DFT results

Within LAK on r2SCAN geometries, a Ga atom (bonded to 4 O; 3.71 Å from the defect) at an O vacancy (charge +2; the missing O was bonded to 1 In, 1 Ga and 1 Zn; nearest metals Ga at 2.1 Å, Zn at 2.1 Å, In at 2.5 Å, Ga at 3.0 Å and Zn at 3.4 Å) in amorphous InGaZnO4 (a-InGaZnO4) (remark: such values missed their lab check; a learned potential made the glass) is found to have a nuclear quadrupole coupling constant C_Q of ⁷¹Ga of 17.5 MHz.